Simulation summary

formula & symmetry & case & theory & remark & energy of substitution [eV] \\
\hline
HfNbN₂ & P-6m2 & N-site O (O(N)), 1 in every 18 substituted & PBE & doubtful: it includes the strain energy of another functional's geometry & -0.90 \\
Ga₄Se₃S & P3m1 & S-site Br (Br(S)), 1 in every 4 substituted & PBE+D4 & doubtful: it includes the strain energy of another functional's geometry & 1.08 \\
Ge5Si3 & P3m1 & As substituting for Ge (site 5 of 5), 1 in 20 & PBE & - & 0.36 \\
cubic perovskite CsCdF₃ & - & Cd-site In (In(Cd)), 1 in every 7 substituted & LDA & doubtful: it includes the strain energy of another functional's geometry & 0.02 \\
rhombohedral BiFeO₃ & - & Fe-site Cd (Cd(Fe)), 1 in every 6 substituted & vdW-DF2 & doubtful: it includes the strain energy of another functional's geometry & 1.63 \\
Mo₂SSe₂Te & P3m1 & Te-site Bi (Bi(Te)), 1-in-4 doping, with +1.6% equibiaxial strain parallel to (0001) & optB86b-vdW & doubtful: it includes the strain energy of another functional's geometry & 1.27 \\
MnFe₂Al & I4/mmm & Mn-site Cu (Cu(Mn)), 1 in every 8 substituted & SevenNet-l3i5 (machine-learned potential) & - & 1.04 \\
GaAlAsBi & R3m & Ga-site Zn (Zn(Ga)), 1 in every 7 substituted & PBE & doubtful: it includes the strain energy of another functional's geometry & 0.06 \\